With CCSD(T) with measured sublimation enthalpies and rev-vdW-DF2's formation energy of the solid, we obtain for the reaction TiCl4(g) + 3/2 [AlCl3]2(g) + 13/2 H2(g) → Al3Ti(s) + 13 HCl(g) a heat of reaction at 298 K (ΔH) of 13.98 eV.
With r2SCAN+rVV10, we obtain for Sr-Ti co-doped wurtzite GaN with 4.17% Sr and 4.17% Ti on the cation sites (stress-free, Ga44Sr2Ti2N48 SQS supercell, one configuration) an effective number of nearest neighbors of N of 3.9 and an average bond length lav of N of 1.950 angstrom.
With PBEsol ΔSCF on r2SCAN geometries, we obtain for a Hf-for-In substitution paired with a Hf-for-In substitution in monoclinic indium gallium zinc oxide in P2/m (Ga and Zn ordered in rows, charge +2, on the In site with 6 O at 2.17 to 2.23 Å, atom: O with 2 Ga at 1.86 to 2.05 Å and 2 Zn at 2.04 Å, 5.0 Å from the defect) (remark: such values missed their lab check) a ΔEB(O 1s) relative to the same site in the perfect lattice of 0.89 eV and an O 1s core-level binding energy shift relative to the average over O sites in the perfect crystal of 0.99 eV.
With r2SCAN+rVV10, we obtain for Sn-doped orthorhombic Pbcn Hf0.5Zr0.5O2 with 6.25% of cation sites doped (stress-free, Hf15Zr15Sn2O64 SQS supercell, one configuration) an average AIM (Bader) charge of Sn of 2.62 e, an average AIM (Bader) charge of Hf of 2.74 e, an average AIM (Bader) charge of Zr of 2.71 e and an average AIM (Bader) charge of O of -1.36 e.